{"formula": "4H-SiC", "sg": "P63mc", "case": "Cl on C's site next to a vacancy of Si, 4H polytype, charge +2, spin 3/2, on the hexagonal site of Si and the quasi-cubic site of C, about Cs symmetry, nucleus: Cl with 3 Si at 2.29 to 2.34 Å, part of the defect, 3.04 Å from the atom with the most spin", "xc": "PBEsol on HSE06 geometries", "remark": "a state with opposed spins is lower; the ground state is unsure; the isotropic part lacks core polarization; in a test radical the isotropic part was over 25% off the all-electron value", "isotropic hyperfine parameter A_iso of chlorine-35 [MHz]": 16.2, "anisotropic HFCC b for ³⁵Cl (A∥ = a_iso + 2b) [MHz]": 2.18}